Computed values

PBEsol gives InGaAl2N4 (No. 12) a calculated band gap of 2.03 eV. PBEsol+SOC gives YTiMoIr<sub>2</sub> (I-4m2) a calculated band gap of 0.00 eV. HSE06@PBE gives InAl<sub>3</sub>Sb<sub>4</sub> (P-4m2) (at the lattice parameters of GaAl<sub>3</sub>Sb<sub>4</sub>) a calculated band gap of 1.60 eV. HSE06 predicts that Na<sub>2</sub>AcLuSe<sub>4</sub> (P2/m) has a calculated band gap of 2.91 eV. HSE06 predicts that TaAlSi (Fdd2) has a calculated band gap of 0.00 eV. GW (G₀W₀@HSE06) predicts that Zn4SSe3 (P3m1) (-1% biaxial strain in the (0001) plane) has a calculated band gap of 3.05 eV. revTPSS predicts that ScAgTe<sub>2</sub> (R3m) has a calculated band gap of 0.35 eV. PBEsol gives CsTlO<sub>2</sub> (R-3m) ((0001) plane strained biaxially by -1.5%) a calculated band gap of 1.19 eV.